Simulation summary

[hybrid DFT (HSE06)] holmium orthoaluminate perovskite: formation energy = -3.49 eV per atom
[DFT (r2SCAN)] Sc5Pt4Hg (P4/mmm, #123): formation energy = -1.14 eV per atom
[DFT (r2SCAN)] Y3GaO (Cmcm, #63): formation energy = -1.58 eV per atom
[vdW-DF-cx] ordered ScIn0.75Al0.25 (P4/mmm, #123): formation energy = -0.49 eV per atom
[hybrid DFT (HSE06)] sodium indium double tungstate (P2/c, #13): formation energy = -2.06 eV per atom
[DFT (r2SCAN)] B2 MnNi (Pm-3m): formation energy = -0.29 eV per atom
[r2SCAN+rVV10] LiMn3Cl8 (C2/m, #12): formation energy = -1.65 eV per atom
[DFT (r2SCAN)] LaNi2Zn5 (Immm): formation energy = -0.29 eV per atom